DFT results

formula, symmetry, system, functional, remark, magnetic moment per atom [μB per atom]
A15 Fe, Pm-3n, "(001) surface, 9.4 Å film", DFT-r2SCAN, -, 2.8
CoNi2B (110) surface, Cmcm, 5.2 Å thick film, r2SCAN+SOC, -, 0.5
Fe5Ni6Ge, -, "(001)-oriented film, film thickness ~10 Å, plane indexed on the ordered lattice", GAM, -, 1.5
CoCu5Pd3, Imm2, -, r2SCAN-L, -, 0.2
PtFeO2, -, "(11-20)-oriented film, thickness ≈ 8 Å, indices referred to the ordered cell, Ni substituted for the outermost Fe", HSE03, "doubtful: the cells may be in different spin or electronic states, so their differences needn't come from the stated change", 0.4
Co2Ag3Cu (11-20) surface, P3m1, 4.0 Å thick film, HSE12s, "doubtful: the cells may be in different spin or electronic states, so their differences needn't come from the stated change", 0.8
K2CuVS4 (100) surface, Fddd, 5.3 Å thick film, DFT-PBEsol, -, 0.1
M-type gadolinium orthotantalate (010) surface, C2/c, 5.5 Å thick film, DFT-HSE06, -, 1.2
AgMnSe2, P-3m1, "(10-10) surface, 13.0 Å film", DFT-PBEsol, -, 1.0
dicesium uranium hexabromide (111) surface, Fm-3m, 19.1 Å thick film, DFT-HSE06, -, 0.2
Pt2NiZn, I4/mmm, -, DFT-PBEsol, -, 0.2
Co2NiAl (100) surface, I-4m2, 3.6 Å thick film, DFT-r2SCAN, -, 1.0
La2ZnCrO6 (11-20) surface, R-3, 5.5 Å thick film, HSEsol, -, 0.2
wolframite-type iron orthovanadate (001) surface, P2/c, 7.1 Å thick film, DFT-HSE06, not the ground state, 0.8
CoNiCu (110) surface, P4mm, 5.2 Å thick film, DFT-PBEsol, -, 0.8
Co7CuAg2, Amm2, -, optPBE-vdW, -, 1.1
Fe2Pd3Ni, C2/m, -, DFT-PBEsol, -, 1.3
TlCrO2Cl2, Pmm2, "sheet, 2 layers", vdW-DF2, -, 0.5
VZn8, I4/mmm, -, HISS, -, 0.2
Ru6Cu2IrCo6, Cm, -, DFT-PBEsol, not the ground state, 0.4
Pt4Ni4Ga (100) surface, I4/mmm, 7.8 Å thick film, DFT-r2SCAN, doubtful, 0.4
RuCo4Ni, Amm2, -, WC, -, 1.1
Fe5Ge, P-3m1, -, DFT-PBEsol, -, 1.6
Fe2Pd6Cu, Fmmm, "(010) surface, 10.9 Å film", DFT-r2SCAN, -, 1.0
HfVO4, -, "(001) film, about 10 Å thick ({110} on the underlying tetragonal axes), with S for the outermost O", mBEEF, "doubtful: the k-mesh, or the interpolation on it, may be too coarse", 0.2
NbFe4B2, Cmmm, "(100) surface, 5.0 Å film", DFT-HSE06, -, 1.5
CoCu2Al3 (11-20) surface, P3m1, 6.8 Å thick film, DFT-PBEsol, -, 0.1
Y2FeIrGa4 (010) surface, Amm2, 8.4 Å thick film, DFT-PBEsol, not the ground state, 0.2
ScMnGe, P4/nmm, -, BEEF-vdW, -, 0.7
Ti4CoIr3, Cmmm, -, DFT-r2SCAN, -, 0.3
Pt2NiAg (110) surface, P4/mmm, 3.9 Å thick film, DFT-r2SCAN, -, 0.5
UCuSb2 (101) surface, P4/nmm, 11.7 Å thick film, N12, -, 0.6